PBEsol gives the neutral V$_{\mathrm{Mg}}$ defect (site 1 of 2) in ordered Mg$_{0.75}$Zn$_{0.25}$O (Pmmm, No. 47) (calculated in a cell of 32 atoms) (remark: doubtful) a net spin moment of the cell of 1.922 μB. PBE+D3(BJ) gives C substituting for N (site 2 of 2) in β-Sn3N4 (P63/m) (1 in 16) a net spin moment of the cell of 1.035 μB and a largest spin moment on one atom of 0.652 μB. PBE predicts that the neutral In$_{\mathrm{As}}$ defect in InAlAsSb (R3m, No. 160) (calculated in a cell of 28 atoms) (remark: doubtful: the moment doesn't fit the electron count, so bands are partly filled on this k-mesh) has a net spin moment of the cell of 1.016 μB and a largest spin moment on one atom of 0.128 μB. PBE predicts that the neutral V$_{\mathrm{Mn}}$ defect in Li$_{2}$CdMn$_{3}$O$_{8}$ (R$\bar{3}$m, No. 166) (calculated in a cell of 28 atoms) (remark: doubtful) has a net spin moment of the cell of 11 μB. PBEsol+U predicts that the neutral V$_{\mathrm{Mn}}$ defect in layered Li$_{2}$MnO$_{3}$ (calculated in a cell of 36 atoms) has a net spin moment of the cell of 0.992 μB and a largest spin moment on one atom of 2.951 μB. PBEsol predicts that the Ti$_{\mathrm{Y}}$ defect in LiYS$_{2}$ (R$\bar{3}$m, No. 166) (x_Ti = 14.3%) has a net spin moment of the cell of 1 μB and a largest spin moment on one atom of 0.623 μB. PBEsol predicts that the Ge$_{\mathrm{Ga}}$ defect in a sheet of ordered In$_{0.5}$Ga$_{0.5}$S (x_Ge = 11.1%) (remark: doubtful) has a net spin moment of the cell of 0.500 μB and a largest spin moment on one atom of 0.070 μB. HSE06 gives the Ga$_{\mathrm{Cd}}$ defect in CdHgZnTe$_{3}$ (P3m1, No. 156) (1-in-4 replacement) (remark: doubtful) a net spin moment of the cell of 0.000 μB and a largest spin moment on one atom of 0.000 μB. PBEsol predicts that the B$_{\mathrm{C}}$ defect in a sheet of carbon (C) (x_B = 12.5%) (remark: doubtful) has a net spin moment of the cell of 0.111 μB and a largest spin moment on one atom of 0.024 μB. PBE predicts that Mg substituting for Ga in ScInGaAlS6 (R3) (1 in 4) (remark: doubtful) has a net spin moment of the cell of 0.475 μB and a largest spin moment on one atom of 0.024 μB. optB88-vdW predicts that the neutral V$_{\mathrm{La}}$ defect in KLaTi$_{2}$O$_{6}$ (P4/mmm, No. 123) (calculated in a cell of 40 atoms) (remark: doubtful: the moment doesn't fit the electron count, so bands are partly filled on this k-mesh) has a net spin moment of the cell of 1.37 μB and a largest spin moment on one atom of 0.094 μB. PBEsol gives a neutral O vacancy in MgCr2O4 (I41/amd) (28-atom cell) a net spin moment of the cell of 0.000 μB and a largest spin moment on one atom of 2.785 μB. HSE06 predicts that Cu substituting for Cd (3-fold site) in Cd2AsBr (R3m) (1 in 14) (remark: doubtful) has a net spin moment of the cell of 2.991 μB. r²SCAN+D3(BJ) predicts that the neutral V$_{\mathrm{Zn}}$ defect (site 3 of 4) in CdZn$_{2}$O$_{3}$ (P3m1, No. 156) (calculated in a cell of 48 atoms) has a net spin moment of the cell of 2 μB and a largest spin moment on one atom of 0.430 μB. PBE gives a neutral La-on-Ni antisite in La2NiZnO6 (R-3) (40-atom cell) a net spin moment of the cell of 1 μB and a largest spin moment on one atom of 0.092 μB. rev-vdW-DF2 gives the neutral V$_{\mathrm{Br}}$ defect in GeBrI (P3m1, No. 156) (calculated in a cell of 27 atoms) (remark: doubtful: the moment doesn't fit the electron count, so bands are partly filled on this k-mesh) a net spin moment of the cell of 0.750 μB and a largest spin moment on one atom of 0.075 μB.